Calculated properties

Compound  Symmetry  Case  Method  Remark  Result
M'-LuTaO4  P2/c  neutral Ta vacancy, 24-atom cell  r2SCAN meta-GGA  -  average outward movement of the atoms coordinating the defect site 0.157 angstrom; maximum host-atom displacement 0.225 angstrom
Y6UO12  #148  neutral yttrium-site vacancy (VY), 38-atom simulation cell  DFT (PBEsol)  -  average outward movement of the atoms coordinating the defect site 0.202 angstrom; maximum host-atom displacement 0.273 angstrom
Zr2Zn3  P4/mbm  neutral Zn vacancy (4-fold site), 30-atom cell  r2SCAN meta-GGA  -  average outward movement of the atoms coordinating the defect site -0.086 angstrom; maximum host-atom displacement 0.113 angstrom
BaPd2Al  #166  neutral palladium-on-aluminum antisite defect (PdAl), 52-atom simulation cell  r2SCAN meta-GGA  -  average outward movement of the atoms coordinating the defect site 0.076 angstrom; maximum host-atom displacement 0.105 angstrom
Pd3InAs  #1  neutral palladium-site vacancy (VPd) (site 6 of 6), 30-atom simulation cell  DFT (PBEsol)  -  average outward movement of the atoms coordinating the defect site -0.025 angstrom; maximum host-atom displacement 0.220 angstrom
MoCr2  Fd-3m  neutral Mo vacancy, 24-atom cell  r2SCAN meta-GGA  -  average outward movement of the atoms coordinating the defect site -0.046 angstrom; maximum host-atom displacement 0.071 angstrom
CdZn5S5Se  #8  neutral zinc-site vacancy (VZn) (site 4 of 5), 36-atom simulation cell  r2SCAN meta-GGA  -  average outward movement of the atoms coordinating the defect site 0.020 angstrom; maximum host-atom displacement 0.096 angstrom
Ba3Ti2SnO9  #35  neutral tin-on-titanium antisite defect (SnTi), 30-atom simulation cell  HSE06 hybrid DFT  doubtful: the result may have an error that comes from the set-up or the analysis  average outward movement of the atoms coordinating the defect site 0.081 angstrom
Rh3InPbS2  R-3m  neutral Rh-on-S antisite, 28-atom cell  r2SCAN meta-GGA  -  average outward movement of the atoms coordinating the defect site -0.030 angstrom; maximum host-atom displacement 0.311 angstrom
Zr2N2Te  #164  neutral nitrogen-site vacancy (VN), 30-atom simulation cell  r2SCAN meta-GGA  -  average outward movement of the atoms coordinating the defect site 0.082 angstrom; maximum host-atom displacement 0.095 angstrom
CaMg14Zr  #123  neutral calcium-on-magnesium antisite defect (CaMg) (site 4 of 5), 32-atom simulation cell  r2SCAN meta-GGA  -  average outward movement of the atoms coordinating the defect site 0.076 angstrom; maximum host-atom displacement 0.111 angstrom
Ti5WMn4  #123  neutral manganese-on-tungsten antisite defect (MnW), 40-atom simulation cell  DFT (PBEsol)  doubtful  average outward movement of the atoms coordinating the defect site -0.033 angstrom; maximum host-atom displacement 0.061 angstrom